compound  functional  d(P–F) at the transition state for the bond being cleaved [Å]  rigid-slab imaginary frequency at the first-order saddle point, given as a positive number [cm-1]  q_ads(TS), net Bader charge [e]  zero-point energy correction to the forward activation energy [eV]
elementary step PF2O* + * → PFO* + F* on Rh(211)  rev-vdW-DF2  2.11  188  -0.66  -0.04
PF2(a) → PF(a) + F(a) on CoAl(110)-Al/Co  rev-vdW-DF2  2.16  67  -1.06  -0.03